Calculated properties

W((CH3)3CN)2(N(CH3)2)2/purge/(CH3)2NNH2/purge sequence for thermal ALD of W on W(110), doses: 10 Pa for 2 s then 100 Pa for 10 s, with 5 s purges / a mean-field microkinetic model on rev-vdW-DF2 (worse than guessing on published processes) (remark: this model missed its lab check; the model has no sink for the precursor's carbon, so any that stays limits growth; no growth of W, with solid C favoured; that may be false, as this functional puts deposition too far uphill) / net growth per cycle of tungsten at a deposition temperature of 100 °C 0.00 atoms/nm² / net growth per cycle of tungsten at a deposition temperature of 200 °C 0.00 atoms/nm² / net growth per cycle of tungsten at a deposition temperature of 300 °C 0.00 atoms/nm² / net growth per cycle of tungsten at a deposition temperature of 400 °C 0.00 atoms/nm²